First-principles data

| compound | symmetry | functional | ΔE_mix vs. Pmm2 Cd3ZnS2Se2 and Pmm2 Hg3ZnS2Se2 [meV atom⁻¹] |
|---|---|---|---|
| Cd1 Hg2 S2 Se2 Zn1 | Pmm2 | PET-OMAD-S (machine-learned potential) | 1.678 |